Calculated properties

According to r²SCAN+U, the (11-20) facet of CaCo<sub>2</sub>F<sub>6</sub> (space group P-31m, no. 162) (terminated by 2 F over F) has a surface energy of 0.7 J/m².